Calculated properties

| formula | space group | system | functional | result |
|---|---|---|---|---|
| CrLiBr4 | P2/m | 2D form, 3-layer stack | HISS | mean electron effective mass 0.94 m_e |
| InTa5 | C2/m | Mo incorporated on the Ta sublattice (site 1 of 3), substitution level 1/20 | BEEF-vdW | density of states within about 0.4 eV of the Fermi level 0.866 states/eV per atom |
| Hf2TaSe3Te3 | P3m1 | neutral Te vacancy (site 1 of 3), 36-atom cell | HSE06+D3(BJ) | density of states within about 0.4 eV of the Fermi level 0.345 states/eV per atom |
| BiTe2Br4 | P-1 | - | HSE06+D3 | calculated smallest direct gap 1.613 eV |